Simulation summary

At the r²SCAN level, a Ga atom (bonded to 4 O; to 5 O without the defect; 2.28 Å from the defect) at an O vacancy (charge +2; the missing O was bonded to 1 In, 2 Ga and 1 Zn; nearest metals In at 2.2 Å, Ga at 2.3 Å, Ga at 2.3 Å, Zn at 2.4 Å and Ga at 3.2 Å) in amorphous In-Ga-Zn-O (In:Ga:Zn = 1:2:1) (remark: not checked against measurements; a learned potential made the glass; includes a lasting rearrangement of the glass; without the cell's charged background, about 0.2 eV higher per unit of positive charge; with the core hole its sign may differ) shows a ΔEB(Ga 1s, initial state) with respect to the pristine-film Ga average of 0.66 eV and a ΔEB(Ga 1s, initial state) with respect to the same site in the defect-free cell of 0.25 eV. According to PBEsol, the Zn solute atom at the (110) surface of molybdenum (Im-3m, cubic) (unreconstructed vicinal (5 4 -1) surface, steps along [1-11], terrace width 11.5 Å, one Zn per 8.1 Å of step length, Zn substituting for a surface-layer Mo atom at the foot of the step) (remark: converged only to about 0.04 eV) has a work function change relative to the clean surface of 0.00 eV. At the HSE06 + one-dimensional multiphonon theory level, a complex of a vacant N site and substitutional B on the Al site (Va_N–B_Al) in 2H-aluminium nitride (net magnetization 1 μB (q = 0), 0 μB (q = -1)) (remark: a lower electronic state was found; one vibration describes it poorly; depends on where the coupling is taken; such values missed their lab check badly, and real capture can be far faster) shows a σn(T = 300 K) for direct multiphonon capture of an electron at a defect of charge 0 of 2.9e-15 cm², a σn(T = 150 K) for direct multiphonon capture of an electron at a defect of charge 0 of 5.2e-17 cm², a σn(T = 450 K) for direct multiphonon capture of an electron at a defect of charge 0 of 1.1e-14 cm², a direct multiphonon rate coefficient for electron capture at room temperature into the defect with initial charge q = 0 of 6.2e-08 cm³/s and a thermal activation energy of σn near 300 K, electron capture at q = 0 of 0.11 eV. At the r2SCAN + a Boltzmann size-effect model level, LuCu2 (Imma) ((011) top surface, current along [100], single crystal with fully diffuse surfaces) (remark: not checked against measurements; its bulk resistivity comes from a calculation that missed its lab check) shows a thin-film resistivity at 295 K and 5 nm thickness of 17.8 μΩ-cm, a thin-film resistivity at 295 K and 10 nm thickness of 15.3 μΩ-cm and a thin-film resistivity at 295 K and 20 nm thickness of 14.0 μΩ-cm.